Crystal; Space group; System; Theory; Remark; Result
near-interface H_i at the GaN(0001)/Al2O3 interface; -; 5.1 Å from interface 2 toward the GaN bulk, N-polar GaN(000-1) in contact with Al2O3, +1 charge state bonded to 1 N, -1 charge state bonded to 3 Ga; HSE; "one site in one model; shallow levels aren't counted"; "stable defect charge at E_F − E_V = 0, with E_V that of GaN 1 e; q(E_F = E_CBM), GaN -1 e"
CH2CC* → CH2* + C2* on Cu(111); -; -; optB88-vdW//rev-vdW-DF2; the same calculation in rev-vdW-DF2 missed its lab check; activation barrier relative to the adsorbed reactant 2.05 eV
a bilayer of α-In2Se3 (fourfold side down) on α-In2Se3 (fourfold side up) sliding from AcBbA BcCaB to AcBbA CaAbC stacking; -; under a vertical pressure of 0.5 GPa, sites lettered from the bottom, anions in capitals; LDA; "not checked against measurements; a layer's own planes slip at some shifts, so it may keep its form only by symmetry; a change to the β form may be easier than sliding"; "energy barrier for interlayer sliding 28.01 meV per unit cell; activation energy per unit area for layer sliding 2.040 meV/Å²"
SiH3N(CH3)2/t-MoSi2(112) (Si-terminated); -; -; optB88-vdW//rev-vdW-DF2; the same calculation in rev-vdW-DF2 missed its lab check; "adsorption energy (negative values indicate binding) -1.30 eV; ΔE_f [CH4(g)/NH3(g)/SiH4(g)/H2(g) reference] 0.27 eV"
Si(100)(2×1) with 0.5 ML OH and 0.5 ML H paired on each dimer, with OH confined to one side of the row; -; "Al atom (in C2H6Al; bonded to 2 C, and to 2 O of the surface) of reacted AlMe3 (split into C2H7AlO (with OH from the slab, on O) and CH3 (on Si)), adsorbate coverage of 0.85 per nm²"; PBEsol ΔSCF on r2SCAN+rVV10 geometries; "not checked against measurements; other products may be lower"; XPS chemical shift of Al 2p3/2 with respect to Al bound to 3 C in gaseous trimethylaluminium -1.85 eV
wurtzite GaN alloyed with B at 16.7% of the cation sites; -; (0001) film, +3% biaxial strain, Ga40B8N48 SQS cell, homogeneous polarization switching via the h-BN-like structure; LDA; -; c-axis spontaneous polarization, half the polarization change on switching 136.4 μC/cm²
amorphous In-Zn-O with In:Zn = 5:1; -; "O vacancy (charge +1; the missing O was bonded to 3 In; nearest metals In at 2.3 Å, In at 2.4 Å, In at 2.8 Å, In at 3.0 Å and In at 3.2 Å)"; HSE06 on r2SCAN geometries; "not checked against measurements; a learned potential made the glass; it may ionize in a larger cell; this form is never the stable one in HSE06"; "square root of the second central moment of the full EPR spectrum due to In, Ga and H hyperfine interactions 463.2 mT; standard deviation σ of the entire In, Ga and H hyperfine pattern in ESR after removing the nucleus with the largest contribution 39.6 mT; participation ratio (PR) of the spin density as a fraction of a roughly 170-atom cell 0.042"
amorphous In-Ga-Zn-O (In:Ga:Zn = 1:1:4); -; O atom (bonded to 1 In, 1 Ga and 2 Zn at 1.87 to 2.19 Å), pristine structure from quench run 4; LAK on r2SCAN geometries; "such values missed their lab check; a learned potential made the glass"; NQCC C_Q for ¹⁷O -1.75 MHz
gas-phase ion-pair formation e⁻ + Co(CO)(NO)(CNMe) → Co(CO)(CNMe)⁺ + NO⁻ + e⁻; -; CNMe: methyl isocyanide; r2SCAN-D4//ωB97X-D3(BJ); not checked against measurements; 0 K thermochemical threshold energy 8.30 eV
amorphous In-Ga-Zn-O (In:Ga:Zn = 3:1:2); -; "In atom (bonded to 6 O; 3.42 Å from the defect) at an O vacancy holding one H (charge +1; as H on metal; the missing O was bonded to 3 In and 1 Zn; nearest metals Zn at 1.8 Å, In at 2.1 Å, In at 2.5 Å, In at 2.6 Å and Zn at 3.6 Å)"; HSE06 on r2SCAN geometries; "such values missed their lab check, which had only other elements; a learned potential made the glass"; ¹¹⁵In quadrupole coupling C_Q (eQV_zz/h) 130 MHz
pair of neutral Ne and S atoms in vacuum; -; most stable electronic state found, E = 0 for the dissociated atoms; scalar-relativistic CCSD(T); not checked against measurements; "interaction energy ΔE_int at 0.1 Å 11834.1 eV; interaction energy ΔE_int at 0.125 Å 8310.7 eV; interaction energy ΔE_int at 0.15 Å 6136.4 eV; interaction energy ΔE_int at 0.2 Å 3634.1 eV; interaction energy ΔE_int at 0.25 Å 2290.4 eV; interaction energy ΔE_int at 0.3 Å 1518.2 eV"
monoclinic hafnium oxide; -; substitutional gold impurity at the hafnium site, spin state with total moment 1 μB for defect charge -2 and 0 μB for defect charge -3; DD-r2SCAN; "it has rearranged away from the named sites; the carrier changes its orbital on the way; one vibration describes it poorly; the host also self-traps holes; such barriers missed their lab check, and real ones can be far lower"; non-radiative hole-capture barrier by Marcus theory, starting from charge state -3 0.58 eV
α-cristobalite SiO2(101) with 4.9 single silanols per nm²; -; band of the bend of OH bonded to Si (4 modes per cell) at the reacting site after the step O-H* + SiMe3Cl → O-SiMe2Cl* + CH4, 1.6 nm² cell; GGA-PBEsol; "not checked against measurements; the product may have lower forms; rough, from few k-points"; total in-plane IR intensity per cell (both components added) 270 km/mol
GaN in the P63mc structure containing 9.2×10²⁰ silicon impurities per cubic centimeter on 2.08% of the gallium lattice positions; -; neutral dopants on a regular lattice, r2SCAN cell of the dopant-free crystal; r²SCAN; the same calculation in HSE06 missed its lab check; optical effective mass change with SOC relative to the value without SOC (undoped host, rigid bands, equal electron count) 0.0 %
wurtzite AlN with Ca on 8.33% of the cation sites and Hf on 8.33% of the cation sites; -; (0001) film at -2% biaxial strain, one quasi-random Al40Ca4Hf4N48 cell; LDA; not checked against measurements; "unit-cell edge length a 3.122 Å; c 5.085 Å"
splitting of the Ti–N bond of Ti(OH)3-NH2 (a molecular model of the oxidised surface of titanium nitride) on reaction with HCl in water; -; 1 M pre-complexed etchant, +3 explicit H2O, new metal-ligand bond forms first; ωB97M-V/C-PCM//B3LYP-D4; "this method missed its lab check; includes the metal's uptake of water; the metal may hold too few waters"; "Gibbs free energy of association of the separated reactants into the reactant complex at 25 °C -67.7 kJ/mol; Gibbs free energy of the first transition state (Ti-Cl bond formation) relative to the separated reactants at 25 °C 45.5 kJ/mol; ΔG(INT1) at 25 °C relative to separated reactants (scissile bond intact, incoming non-water ligand coordinated to the metal) 28.3 kJ/mol; G_rel of the 2nd TS (2 H transfers, T = 25 °C, zero at isolated reactants) 40.8 kJ/mol; Gibbs free energy of the second intermediate (bond intact, new non-water ligand on the metal) relative to the separated reactants at 25 °C -67.4 kJ/mol; Gibbs free energy of TS3 (Ti-N bond cleavage) relative to the separated reactants at 25 °C -28.0 kJ/mol"
the reaction Co(CH2CHCH2)(CO)2* → Co(CH2CHCH2)(CO)* + CO* on Si-terminated CoSi2(111); -; -; optB88-vdW//rev-vdW-DF2; "the same calculation in rev-vdW-DF2 missed its lab check; no saddle, as the path falls straight to the products"; energy of the highest point on the proposed path relative to the adsorbed reactant 0.28 eV
reaction NH3* + F* → NH2* + HF* on Rh(111) precovered with 6.0 N per nm²; -; lateral cell area: 1.01 nm²; harmonic transition-state theory on rev-vdW-DF2; "this method missed its lab check on clean surfaces' barriers; the layer rearranges into a lower form than its reference; the layer has a lower arrangement that the search missed"; log10 of the site-normalized backward rate constant in s⁻¹ at unit coverages, 300 °C 8.1
fully strained (unrelaxed in-plane) epitaxial W layer on Mo(110); -; 2-monolayer film; r2SCAN+rVV10; -; "Φ 4.97 eV; nearest-neighbour distance between first-layer atoms and substrate Mo atoms 2.74 Å; atoms-in-molecules (AIM) charge per atom of the first layer 0.01 e; absolute Hirshfeld spin moment per atom of the top layer 0.00 μB; first moment of the top layer's d-projected DOS relative to E_F 0.01 eV"
copper dialuminide; I4/mcm, tetragonal; substitutional platinum impurity at the aluminum site; GGA-PBEsol; not checked against measurements; "E_f − E_f,min for Pt sites, Cu-rich limit bounded by zero native defect formation energy 0.37 eV; E_f − E_f,min for Pt sites, Al-rich limit bounded by zero native defect formation energy 1.71 eV; formation energy above that of the most favorable Pt site, for chemical potentials at the middle of their allowed range 1.04 eV"
an interstitial O2 molecule in amorphous In2O3; -; at a site beside a void where it rests at charge 0 as a triplet O2 molecule, with O bonded to In at 2.50 Å, and O bonded to no metal; HSE; "a learned potential made the glass; not checked against measurements, and a related check on crystals missed; one site in one model"; trap depth E_c − E_t (-1/0) 1.06 eV
additional silver atom in the amorphous Cu50Ta50 matrix; -; initial guess: largest voids, structure relaxed, mean across sites; PBEsol on r2SCAN geometries; "not checked against measurements; a learned potential made the glass"; "dissolution energy relative to bulk Ag 1.00 eV; transition-state solution energy for the easiest hop, relative to bulk silver 2.27 eV"
amorphous In-Ga-Zn-O (In:Ga:Zn = 2:1:1); -; "O atom (bonded to 4 In; 3.45 Å from the defect) at interstitial H (charge -1; as H on metal; nearest metals Ga at 1.5 Å, In at 2.3 Å, In at 2.9 Å, In at 3.1 Å and In at 3.3 Å)"; r²SCAN; "such values missed their lab check; a learned potential made the glass; usually not the lowest form at this charge; includes a lasting rearrangement of the glass"; "NQCC C_Q for ¹⁷O 1.53 MHz; asymmetry parameter η of the electric field gradient tensor 0.89"
the reaction SiClCH3* → CH3* + SiCl* on Si-terminated MnP-type RhSi(011) (axes b < a < c); -; -; rev-vdW-DF2; this method missed its lab check; activation barrier relative to the adsorbed reactant 0.96 eV